crystal; space group; system; functional; remark; result
NbPt; P2/m; +3.38% shear strain between [001] and [010]; SevenNet-0 (machine-learned potential); -; "energy relative to the unstrained cell 2.939 meV/atom; shear stress 1.676 GPa"
LaPtPd2Ga2; Cmmm, orthorhombic; (010) biaxial strain, ε = -1.2%; PET-OMat-S (machine-learned potential); -; "energy relative to the unstrained cell 3.527 meV/atom; mean in-plane stress, positive in tension -2.539 GPa"
δ-Pd2Al3; -; [1-100] axis strained by +2%, remaining dimensions unchanged; MEAM (force field); -; "energy relative to the unstrained cell 2.879 meV/atom; uniaxial stress, positive in tension 3.054 GPa"
Zr4PSe5; C2/m; +2.4% biaxial strain in the (001) plane, other dimensions held; PET-OMat-S (machine-learned potential); -; "energy relative to the unstrained cell 11.95 meV/atom; mean in-plane stress, positive in tension 3.208 GPa"
Cr8Ru; I4/mmm, tetragonal; (001) biaxial strain, ε = -1.5%; MACE-MPA-0 (machine-learned potential); -; "energy relative to the unstrained cell 7.412 meV/atom; mean in-plane stress, positive in tension -6.580 GPa"
Zr4ZnC2Bi; P-6m2; +2% biaxial strain in the (10-10) plane; MACE-MPA-0 (machine-learned potential); -; "energy relative to the unstrained cell 8.146 meV/atom; mean in-plane stress, positive in tension 3.561 GPa"
Ba2PbZr3O9; C2, monoclinic; (100) biaxial strain, ε = +2.4%; r2SCAN; -; "energy relative to the unstrained cell 13.57 meV/atom; mean in-plane stress, positive in tension 6.079 GPa"
4H-Ge; -; under uniaxial strain of +1% in the [0001] direction; Tersoff (force field); -; "energy relative to the unstrained cell 1.083 meV/atom; uniaxial stress, positive in tension 1.526 GPa"
NbW5Mo; Fmm2, orthorhombic; (001) biaxial strain, ε = +2.25%; PET-MAD-S 1.6 (machine-learned potential); -; "energy relative to the unstrained cell 18.54 meV/atom; mean in-plane stress, positive in tension 7.904 GPa"
Na2CoNiO4; C2/m, monoclinic; shear strain of +5.4% between the [100] and [010] directions; MACE-MPA-0 (machine-learned potential); -; "energy relative to the unstrained cell 4.975 meV/atom; shear stress 2.857 GPa"
Zn3In2Se6; R3; +0.75% uniaxial strain along [11-20]; MACE-MPA-0 (machine-learned potential); -; "energy relative to the unstrained cell 0.245 meV/atom; uniaxial stress, positive in tension 0.394 GPa"
Mg3BN3; P4/mmm, tetragonal; +1.5% biaxial strain parallel to (100), zero out-of-plane strain; PET-MAD-S 1.6 (machine-learned potential); -; "energy relative to the unstrained cell 4.830 meV/atom; mean in-plane stress, positive in tension 4.687 GPa"
RhCo2Ni8; C2/m, monoclinic; (010) biaxial strain, ε = -1.6%; PET-OMat-S (machine-learned potential); -; "energy relative to the unstrained cell 4.524 meV/atom; mean in-plane stress, positive in tension -4.226 GPa"
Fe5Si; P-62m, hexagonal; (0001) biaxial strain, ε = +1%; MACE-MPA-0 (machine-learned potential); -; "energy relative to the unstrained cell 2.092 meV/atom; mean in-plane stress, positive in tension 2.912 GPa"
C; R-3m, rhombohedral; shear strain of +1.2% between the [1-100] and [11-20] directions; r2SCAN+rVV10; doubtful: the cell may not be fully relaxed; "energy relative to the unstrained cell 1.820 meV/atom; shear stress 5.450 GPa"
B1 PuSb; -; (001) biaxial strain, ε = +2.25%; SevenNet-0 (machine-learned potential); -; "energy relative to the unstrained cell 12.52 meV/atom; mean in-plane stress, positive in tension 2.970 GPa"